Simulation summary

| compound | space group | case | functional | remark | result | observed |
|---|---|---|---|---|---|---|
| RbAgTiO3 | C2/c | - | PBEsol | - | volume 16.1 Å³/atom | - |
| Pt₂Se₃Te | P3̄m1 | neutral interstitial Se (Seᵢ), calculated in a cell of 36 atoms | PBE+D3(BJ) | - | density of states within about 0.4 eV of the Fermi level 0.319 states/eV per atom | - |
| Sb2S2BrI | - | Se substituting for I in a sheet, 25% Se | LAK | - | net spin moment of the cell 1 μB; largest spin moment on one atom 0.210 μB | - |
| Ge₂SiN₄ (010) surface | P2₁/m | t_film = 4.5 Å | PBEsol | - | mean distance to the nearest neighbour 1.745 Å; distance between the film's outermost nuclei 3.762 Å; shortest distance between two atoms 1.630 Å | - |
| ZrSSe | P3m1 | freestanding sheet, 2-layer slab | HSE06 | doubtful | electron affinity 4.95 eV | - |
| α-cristobalite SiO2 | P41212 | neutral O vacancy, 24-atom cell | PBE+D4 | - | computed widest gap near the Fermi level 5.613 eV; computed gap between filled and empty levels 5.613 eV | undoped SiO2 (phase not stated): band gap 9.0 eV (300 K) |
| Sn₆C₅Ge | P3m1 | - | rSCAN | - | density of states within about 0.4 eV of the Fermi level 0.115 states/eV per atom | - |
| Th₂SiGe (010) surface | Pmc2₁ | t_film = 17.6 Å | r2SCAN | - | surface energy 1.52 J/m2 | - |
| β-thorium tetrachloride (110) surface | - | t_film = 9.0 Å | r2SCAN | - | surface energy 0.30 J/m2 | - |
| NaMnP (100) surface | P4/nmm | t_film = 7.5 Å | LDA | - | work function 3.14 eV | - |
| MgAs₂O₆ (100) surface | P4₂/mnm | t_film = 8.9 Å | PBEsol | - | surface energy 0.65 J/m2 | - |
| HgCd2ZnO4 | P3m1 | (11-20) surface, 5.2 Å film | PBEsol | - | electron affinity 4.69 eV | - |
| Al₄PAs₂Sb | Cmmm | - | r2SCAN | - | energy of formation -0.20 eV/atom | - |
| TiPtSTe3 | Pm | - | PBE+D3(BJ) | - | mean spacing of the layers 5.933 Å | - |
| Nb₂CN (112̄0) surface | P3m1 | t_film = 6.5 Å | PBEsol | - | surface energy 1.73 J/m2 | - |
| PtBiSb | R3 | Si substituting for Sb (site 2 of 2), 1 in 8 | PET-OMAD-S (machine-learned potential) | - | substitution energy 0.28 eV | - |